Calculated properties

| compound | case | functional | force pulling the GeCl back (at 171.88 fs) [eV/Å] | force pulling the GeCl back (at 215.6 fs) [eV/Å] |
|---|---|---|---|---|
| 2×1-reconstructed Si0.5Ge0.5(100) with one H on each dimer atom, modified by H-to-Cl replacement at 6.5 per nm² | recoil ejection of GeCl from the surface, kick along the outward normal to the group GeCl as a whole, which has 2 Ge-Ge and 1 Ge-Si bonds to the surface and whose Ge lies 2.05 Å below the highest atom, 1.22 nm² cell at 0 K, one trajectory after a recoil of 7.012 eV | r²SCAN molecular dynamics | 0.75 | 0.35 |